A gold-for-nickel substitution (Au_Ni) in ScNi4Ga in No. 216 (1-in-16 replacement) was studied in HSE06, where its D(E) averaged from about 0.4 eV below to about 0.4 eV above EF equals 0.514 states/eV per atom.
Within HSE06, La3YLu4O12 in No. 6 is found to have a calculated band gap of 6.41 eV.
The (11-20) surface of In2Ga2PSb3 in P3m1 (4.3 Å film) was studied in HSE06, where its calculated minimum direct band gap equals 2.086 eV.
Na2LaSbS4 in No. 10 was studied in PBEsol, where its mh* (harmonic average over directions) equals 0.489 mₑ, its Voigt–Reuss–Hill shear modulus equals 25.19 GPa, its Young's modulus E in the Hill approximation equals 63.29 GPa, its maximum phonon frequency at Γ (simulation cell) equals 264.1 cm^-1, its ν_VRH equals 0.256 and its longitudinal sound velocity vl (polycrystalline) equals 4.486 km/s.
PbCd2Te3 in Cm was studied in PBEsol, where its calculated width of the largest electronic gap close to EF equals 0.836 eV and its calculated HOMO-LUMO gap equals 0.836 eV.
A neutral gallium antisite on the yttrium site (Ga_Y) in Y2Ir4GaGe3 in No. 115 (calculated in a cell of 30 atoms) was studied in r2SCAN, where its D(E) averaged from about 0.4 eV below to about 0.4 eV above EF equals 0.410 states/eV per atom.
The (100) surface of LuAgTe2 in P-421m (6.9 Å film) was studied in HSE06, where its calculated minimum direct band gap equals 2.222 eV.
Within rVV10, Ba2CrNbO6 in No. 225 (remark: not the ground state) is found to have a maximum spin magnetic moment on a single atom of 2.650 Bohr magnetons.
Within r2SCAN+rVV10, a neutral nickel vacancy defect (v_Ni) in ScNi2Si in No. 194 (calculated in a cell of 32 atoms) is found to have a D(E) averaged from about 0.4 eV below to about 0.4 eV above EF of 0.502 states/eV per atom.
Within PET-MAD-S 1.6 (machine-learned potential), BaMo2WSe3 in No. 11 is found to have an aggregate shear-wave velocity VS of 1.898 km/s and a Debye temperature from elastic constants of 221.4 K.
IrRhZnSn(110) in No. 216 (6.6 Å thin film) was studied in TM, where its D(E) averaged from about 0.2 eV below to about 0.2 eV above EF equals 0.614 states/eV per atom.
LuTi7Co8 in No. 65 (middle one of the dopant pairs) was studied in PBEsol, where its D(E) averaged from about 0.4 eV below to about 0.4 eV above EF equals 1.079 states/eV per atom, its spin polarization ratio near the Fermi energy equals 4.55 %, its net spin magnetization integrated over the cell equals 7.93 Bohr magnetons, its maximum spin magnetic moment on a single atom equals 0.683 Bohr magnetons and its pair interaction energy (negative = attractive) equals -0.088 eV.
Within MS-B86bl, an antimony-for-magnesium substitution (Sb_Mg) (site 1 of 2) in Mg2Cd6S3Se5 in No. 8 (1-in-4 replacement) (remark: doubtful: the moment doesn't fit the electron count, so bands are partly filled on this k-mesh) is found to have a net spin magnetization integrated over the cell of 0.853 Bohr magnetons and a maximum spin magnetic moment on a single atom of 0.236 Bohr magnetons.
Within HSE06, Sc3Zr3FeBi2 in P-62m is found to have an E_f of -0.28 eV/atom.
An arsenic-for-selenium substitution (As_Se) (site 2 of 3) in Tl2GeSe3 in No. 2 (1-in-18 replacement) was studied in LDA (remark: doubtful: it includes the strain energy of another functional's geometry), where its substitutional energy equals 1.54 eV.
Within HSE06, Sc2VC2(010) in No. 15 (14.5 Å thin film) is found to have a D(E) averaged from about 0.2 eV below to about 0.2 eV above EF of 0.446 states/eV per atom.
Within r2SCAN, Sr2SbBr(001) in No. 141 (10.0 Å thin film) is found to have an IP of 3.93 eV.
Within LDA, a selenium-for-bromine substitution (Se_Br) in Cs2CuBrCl6 in No. 139 (1-in-4 replacement) (remark: doubtful: it includes the strain energy of another functional's geometry) is found to have a substitutional energy of -0.56 eV.
Within r2SCAN+rVV10, W6Ni7(10-11) in No. 166 (4.0 Å thin film) is found to have an electron work function of 4.67 eV.
tetragonal Cs2AgF4 was studied in LDA, where its E_f equals -2.27 eV/atom.
Within r2SCAN, Y2Pt3PdGa4 in No. 21 is found to have a cell length a of 5.841 Å, a b-axis lattice constant of 5.851 Å and a unit-cell parameter c of 10.71 Å.
A phosphorus-for-oxygen substitution (P_O) (site 3 of 4) in hexagonal YGaO3 in No. 185 (1-in-18 replacement) was studied in LDA (remark: doubtful: it includes the strain energy of another functional's geometry), where its substitutional energy equals 7.88 eV.
Sr2Zr3O8 in No. 12 was studied in r2SCAN+D3(BJ), where its V/N equals 15.2 A^3/atom.
In experiments on undoped MgSe (zinc blende, F-43m), the band gap is 4.05 eV (300 K). A niobium-for-magnesium substitution (Nb_Mg) in zinc-blende MgSe in No. 216 (1-in-27 replacement) was studied in DD-r2SCANH, where its calculated width of the largest electronic gap close to EF equals 1.658 eV, its net spin magnetization integrated over the cell equals 3 Bohr magnetons and its maximum spin magnetic moment on a single atom equals 2.015 Bohr magnetons.
The (100) surface of MoP2 in Cmc21 (4.7 Å film) was studied in r2SCAN, where its D(E) averaged from about 0.2 eV below to about 0.2 eV above EF equals 0.590 states/eV per atom.
A mercury-for-gallium substitution (Hg_Ga) (10-fold site) in ScPdGa4 in No. 11 (1-in-16 replacement) was studied in PBEsol, where its D(E) averaged from about 0.4 eV below to about 0.4 eV above EF equals 0.322 states/eV per atom.
Within WC, BiAlO3(001) in No. 54 (4.9 Å thin film) is found to have an IP of 4.67 eV.
A neutral aluminum vacancy defect (v_Al) (next to 3 As and 1 Sb) in In5Al2As4Sb3 in No. 8 (calculated in a cell of 28 atoms) was studied in PBEsol (remark: doubtful: it relaxed to a cell whose proportions differ from the given one's by over 8%), where its calculated HOMO-LUMO gap equals 0.000 eV.
Ag2TeS(100) in No. 36 (4.4 Å thin film) was studied in HSE06, where its IP equals 5.51 eV.
A cesium-for-barium substitution (Cs_Ba) (8-fold site) in Ba3Zn2Sn2 in No. 12 (1-in-12 replacement) was studied in SevenNet-0 (machine-learned potential), where its substitutional energy equals 1.31 eV.
Within PBEsol, PtAg5(10-10) in No. 189 (12.8 Å thin film) is found to have a D(E) averaged from about 0.2 eV below to about 0.2 eV above EF of 0.300 states/eV per atom.
Within PBEsol+DMFT, Mn2PtNi9(0001) in No. 164 (6.1 Å thin film) is found to have a largest paramagnetic-state d-shell local moment at long times of 3.929 Bohr magnetons and a largest instantaneous d-shell magnetic moment of 4.014 Bohr magnetons.